Simulation summary

We ran HISS on I6MnRb2(111) (Fm-3m) (6.4 Å film) and found that its electron affinity (EA) is 5.84 eV. When a nanosheet of SnTe2Zn (P6_3mc) (2 layers) is calculated with rVV10 (remark: doubtful), the electron affinity (EA) is 5.29 eV. When As3BiSe6(010) (P2_1/m) (7.7 Å film) is calculated with EV93, the electron affinity (EA) is 4.09 eV. When AgFSrTe(100) (P4/nmm) (4.3 Å film) is calculated with GGA-PBEsol, the electron affinity (EA) is 3.06 eV.